Simulation summary

## half-Heusler ScPdBi (F-43m, #216), electrons
HSE06+SOC results
Seebeck coefficient at 900 K (doping 1e+18 per cm³): 1 μV/K
Seebeck coefficient at 900 K (doping 1e+19 per cm³): -32 μV/K
Seebeck coefficient at 900 K (doping 1e+20 per cm³): -229 μV/K
Seebeck coefficient at 900 K (doping 1e+21 per cm³): -148 μV/K

## As2SeS2 (P2_1/c, #14), holes
r²SCAN+SOC results
remark: The undoped crystal's own electrons and holes change the coefficient by 10 μV/K or more up to 10¹⁸ per cm³ at 900 K, and the second set's often at heavier doping and lower temperature too. Those values hang on the gap, and on giving electrons and holes the same relaxation time. r2SCAN usually makes a gap too narrow. HSE06 gives these bands a gap of 1.80 eV
Seebeck coefficient at 900 K (doping 1e+18 per cm³): 707 μV/K
Seebeck coefficient at 900 K (doping 1e+19 per cm³): 520 μV/K
Seebeck coefficient at 900 K (doping 1e+20 per cm³): 325 μV/K
Seebeck coefficient at 900 K (doping 1e+21 per cm³): 145 μV/K

## Hg2ZnS3 (Cmc2_1, #36), holes
r²SCAN+SOC results
remark: The undoped crystal's own electrons and holes change the coefficient by 10 μV/K or more up to 10¹⁸ per cm³ at 600 K and up to 10¹⁹ at 900 K, and the second set's often at heavier doping and lower temperature too. Those values, of which some even have their sign reversed, hang on the gap, and on giving electrons and holes the same relaxation time. r2SCAN usually makes a gap too narrow. HSE06 gives these bands a gap of 1.25 eV
Seebeck coefficient at 900 K (doping 1e+18 per cm³): -44 μV/K
Seebeck coefficient at 900 K (doping 1e+19 per cm³): 475 μV/K
Seebeck coefficient at 900 K (doping 1e+20 per cm³): 312 μV/K
Seebeck coefficient at 900 K (doping 1e+21 per cm³): 140 μV/K

## ordered Cd0.5Zn0.5O (Pmn2_1, #31), electrons
r²SCAN+SOC results
remark: The undoped crystal's own electrons and holes change the coefficient by 10 μV/K or more up to 10¹⁸ per cm³ at 600 K and up to 10¹⁹ at 900 K, and the second set's often at heavier doping and lower temperature too. Those values hang on the gap, and on giving electrons and holes the same relaxation time. r2SCAN usually makes a gap too narrow. HSE06 gives these bands a gap of 1.47 eV
Seebeck coefficient at 900 K (doping 1e+18 per cm³): -167 μV/K
Seebeck coefficient at 900 K (doping 1e+19 per cm³): -165 μV/K
Seebeck coefficient at 900 K (doping 1e+20 per cm³): -77 μV/K